Calculated properties

| compound | symmetry | case | method | result |
|---|---|---|---|---|
| As3 B5 P1 Sb1 | R3m | ε_biax = +1% in the (0001) plane, all other strains zero | MACE-MPA-0 (machine-learned potential) | energy relative to the unstrained cell 3.097 meV/atom; mean in-plane stress, positive in tension 3.428 GPa |
| Mn1 Pd8 | I4/mmm | FM spin arrangement | OFR2 | density of states within about 0.4 eV of the Fermi level 1.222 states/eV per atom; spin polarisation near the Fermi level 9.65 %; largest spin moment on one atom 3.960 μB |
| Sn2TeSe6 | C2/m | - | r2SCAN+rVV10 | lattice constant a 16.68 Å; lattice constant b 3.869 Å; lattice constant c 7.739 Å; density 5.726 g/cm³; mean distance to the nearest neighbour 2.727 Å; β of the conventional cell 103.0 ° |
| As2 Ba1 Sb1 | C2/m | - | r²SCAN | shortest distance from Sb to its first shell of neighbours 2.646 Å; longest distance from Sb to its first shell of neighbours 2.850 Å |